{"formula": "SrPb4Se2S3", "sg": "Immm", "xc": "r2SCAN+rVV10+SOC", "formation energy referenced to the Immm phases of SrPb4Se5 and SrPb4S5 [meV per atom]": 15.85}